Crystal  Symmetry  Case  Theory  Remark  Result
alpha-Al2O3  R-3c  interstitial Rh, charge -1  r²SCAN  such values missed their lab check, which had only other elements  initial-state shift in Al 2p core-electron binding energy (ΔCEBE) from its perfect-crystal value, for a single atom 1.9 Å from the defect center -0.81 eV; initial-state shift in Al 2p core-electron binding energy (ΔCEBE) from its perfect-crystal value, for a single atom 2.0 Å from the defect center -0.21 eV; initial-state shift in Al 2p core-electron binding energy (ΔCEBE) from its perfect-crystal value, for a single atom 2.1 Å from the defect center -0.77 eV; initial-state shift in Al 2p core-electron binding energy (ΔCEBE) from its perfect-crystal value, for a single atom 2.3 Å from the defect center -0.89 eV; initial-state shift in Al 2p core-electron binding energy (ΔCEBE) from its perfect-crystal value, for a single atom 3.0 Å from the defect center 0.13 eV
2H-aluminium nitride  -  O_N–O_N, q = -2  r²SCAN  such values missed their lab check, which had only other elements  initial-state shift in Al 2p core-electron binding energy (ΔCEBE) from its perfect-crystal value, for a single atom 3.4 Å from the defect center -1.34 eV; initial-state shift in Al 2p core-electron binding energy (ΔCEBE) from its perfect-crystal value, for a single atom 4.4 Å from the defect center -1.12 eV
rhombohedral lanthanum aluminium oxide  -  F_O defect, q = +1  r²SCAN  such values missed their lab check, which had only other elements  Al 2p binding-energy shift from the defect-free crystal in the initial-state approximation (average of 2 atoms 2.0 Å from the defect center) 0.37 eV; initial-state shift in La 3d core-electron binding energy (ΔCEBE) from its perfect-crystal value, for a single atom 2.6 Å from the defect center 0.24 eV; initial-state shift in La 3d core-electron binding energy (ΔCEBE) from its perfect-crystal value, for a single atom 2.7 Å from the defect center 0.14 eV; initial-state shift in La 3d core-electron binding energy (ΔCEBE) from its perfect-crystal value, for a single atom 2.8 Å from the defect center 0.13 eV; initial-state shift in La 3d core-electron binding energy (ΔCEBE) from its perfect-crystal value, for a single atom 2.9 Å from the defect center 0.07 eV
zincblende aluminium arsenide  #216  As_Al defect, q = 0  r²SCAN  such values missed their lab check, which had only other elements  Al 2p binding-energy shift from the defect-free crystal in the initial-state approximation (average of 4 atoms 4.0 Å from the defect center) 0.01 eV; Al 2p binding-energy shift from the defect-free crystal in the initial-state approximation (average of 7 atoms 4.1 Å from the defect center) 0.00 eV